Calculated properties

Task: estimate the HSE12s result for the neutral Au vacancy in MnAu$_2$Al [P4/mmm, tetragonal] (periodic cell with 32 atoms) (remark: not the ground state).
Answer: density of electronic states g(E) within roughly 0.4 eV on either side of the Fermi level 0.282 states/eV per atom, spin polarisation near the Fermi level -16.37 %, total spin moment per cell 36.08 Bohr magnetons and maximum atom-resolved spin moment 4.578 Bohr magnetons